ordered KAlSe0.5S0.5Te in C2 by DFT (PBEsol) → ε∞ (isotropic average) 5.039, isotropically averaged refractive index n(λ → ∞) 2.245
NaSrLaBr6 in P3, neutral Sr(i), supercell size: 27 atoms by DFT (r2SCAN) → net magnetic moment of the simulation cell (spin only) 0.000 μB, max. atomic spin moment ms 0.128 μB